Simulation summary

crystal, case, method, remark, result
"F-covered Rh(100) at a coverage of 0.9 F atoms/nm², starting from the clean surface", A = 1.15 nm² per surface cell, r2SCAN+rVV10, its electronic state is in doubt, mean Bader charge (added F bonded to 2 Rh) -0.64 e; mean F-Rh bond length (added F bonded to 2 Rh) 2.086 Å
"a rearranged form of bare C54-TiSi2(001), after adsorbing 7.7 S per nm²", 1.57 nm² cell, r2SCAN+rVV10, "a rebuilt layer, which a real surface needn't reach", mean Bader charge (added S bonded to 2 Si and 1 Ti) -1.30 e; mean S-Si bond length (added S bonded to 2 Si and 1 Ti) 2.216 Å; mean S-Ti bond length (added S bonded to 2 Si and 1 Ti) 2.616 Å
"OH/H2O-terminated GaN(0001) (3:1, one ligand on every top Ga) after HF adsorption at 3.8 nm⁻²", A = 1.05 nm² per surface cell, r2SCAN+rVV10, "a rebuilt layer, which a real surface needn't reach; the polar slab has an unscreened field; the starting surface has a lower form", mean Bader charge (added H bonded to 1 N) 0.38 e; mean H-N bond length (added H bonded to 1 N) 1.020 Å
"S-covered Ag(111) at a coverage of 3.5 S atoms/nm², starting from the clean surface", A = 0.86 nm² per surface cell, r2SCAN+rVV10, -, "mean Bader charge (added S bonded to 3 Ag, in an fcc hollow) -0.55 e; mean S-Ag bond length (added S bonded to 3 Ag, in an fcc hollow) 2.427 Å"
"Br-covered Mo(211) at a coverage of 2.1 Br atoms/nm², starting from the clean surface", A = 0.97 nm² per surface cell, r2SCAN+rVV10, its electronic state is in doubt; r2SCAN+rVV10's magnetism here may be an artefact, mean Bader charge (added Br bonded to 2 Mo) -0.56 e; mean Br-Mo bond length (added Br bonded to 2 Mo) 2.600 Å
HF-loaded (2.0 per nm²) AlN(0001) with 75 % F coverage relative to top-layer Al, A = 1.00 nm² per surface cell, r2SCAN+rVV10, "a rebuilt layer, which a real surface needn't reach; the polar slab has an unscreened field", mean Bader charge (added H bonded to 1 N) 0.44 e; mean H-N bond length (added H bonded to 1 N) 1.023 Å
"initially bare tetragonal SrTiO3(001), SrO-ended, after replacing 14.9 O per nm² by S", A = 1.21 nm² per surface cell, r2SCAN+rVV10, "a rebuilt layer, which a real surface needn't reach; the slab may be too thin", "mean Bader charge (added S bonded to 3 Sr and 1 Ti, with at least one of those over 0.6 Å above it) -1.23 e; mean S-Sr bond length (added S bonded to 3 Sr and 1 Ti, with at least one of those over 0.6 Å above it) 2.951 Å; mean S-Ti bond length (added S bonded to 3 Sr and 1 Ti, with at least one of those over 0.6 Å above it) 2.341 Å"
"monolayer MoS2, after adsorbing 8.6 Cl per nm²", 1.40 nm² cell, r2SCAN+rVV10, "a rebuilt layer, which a real surface needn't reach; its electronic state is in doubt", "mean Bader charge (added Cl bonded to 1 Mo, with at least one of those over 0.6 Å above it) -0.43 e; mean Cl-Mo bond length (added Cl bonded to 1 Mo, with at least one of those over 0.6 Å above it) 2.235 Å"
restructured clean β-Si3N4(0001) after a surface hydrogen uptake of 5.3 atoms nm⁻², A = 1.50 nm² per surface cell, r2SCAN+rVV10, "a rebuilt layer, which a real surface needn't reach", mean Bader charge (added H bonded to 1 Si) -0.71 e; mean H-Si bond length (added H bonded to 1 Si) 1.475 Å
"O-covered Ir(111) at a coverage of 3.9 O atoms/nm², starting from the clean surface", A = 0.76 nm² per surface cell, r2SCAN+rVV10, -, "mean Bader charge (added O bonded to 3 Ir, in an fcc hollow) -0.80 e; mean O-Ir bond length (added O bonded to 3 Ir, in an fcc hollow) 2.047 Å"
"initially bare Si(111), with adatoms and rest atoms (2×2), after adsorbing 5.2 Cl per nm²", 1.53 nm² cell, r2SCAN+rVV10, "a rebuilt layer, which a real surface needn't reach", mean Bader charge (added Cl bonded to 1 Si) -0.76 e; mean Cl-Si bond length (added Cl bonded to 1 Si) 2.070 Å
clean Si0.5Ge0.5(100)-p(2×2) with asymmetric dimers after uptake of 6.5 H/nm², A = 1.23 nm² per surface cell, r2SCAN+rVV10, one random arrangement of the alloy, mean Bader charge (added H bonded to 1 Ge) -0.30 e; mean H-Ge bond length (added H bonded to 1 Ge) 1.537 Å
initially bare ZrN (100) (4.8 nm⁻² N → O), A = 0.84 nm² per surface cell, r2SCAN+rVV10, -, mean Bader charge (added O bonded to 5 Zr) -1.53 e; mean O-Zr bond length (added O bonded to 5 Zr) 2.362 Å
"fluorinated rutile GeO2(110) (5.6 terminal F/nm², 5.6 bridging F/nm²) after replacement of 0.9 O/nm² with 2 F each", A = 1.07 nm² per surface cell, r2SCAN+rVV10, "a rebuilt layer, which a real surface needn't reach; sensitive to the slab's thickness", mean Bader charge (added F bonded to 2 Ge) -0.73 e; mean F-Ge bond length (added F bonded to 2 Ge) 1.902 Å
"4H polytype SiC(11-20), adsorbed I coverage 7.5 nm⁻² on the initially clean surface", A = 1.07 nm² per surface cell, r2SCAN+rVV10, -, mean Bader charge (added I bonded to 1 Si) -0.50 e; mean I-Si bond length (added I bonded to 1 Si) 2.635 Å
HF-covered fluorinated anatase TiO2(001) (4.7 terminal F and 0.8 adsorbed HF per nm²), A = 1.28 nm² per surface cell, r2SCAN+rVV10, "a rebuilt layer, which a real surface needn't reach", mean Bader charge (added F bonded to 2 Ti) -0.73 e; mean F-Ti bond length (added F bonded to 2 Ti) 1.999 Å